First-principles data

hybrid DFT (HSE06) run on orthorhombic perovskite lead zirconium oxide (Pbam), oxygen-site selenium (SeO), on the 4f site with 2 Zr neighbours at a mean 2.05 Å (remark: an unsure finite-size correction; a lower state may be missing; the host's gap is unsure) finished: transition level above valence band (+6/0) = 1.17 eV, transition level below conduction band (+6/0) = 2.76 eV